First-principles data

* gaseous InOBr, name: bromooxoindium: ωB97X-D3(BJ) zero-point energy correction 0.085 eV
* Mn_Cu in Cu(111) (site depth 4.1 Å): rev-vdW-DF2 h_Mn above the clean-surface top atomic plane -4.12 Å, off-centre displacement of the manganese atom 0.02 Å, distance between Mn and the closest Cu atom 2.56 Å, net Bader charge of Mn 0.54 e, change in the slab's magnetic moment 3.7 μB, max. host atom displacement 0.04 Å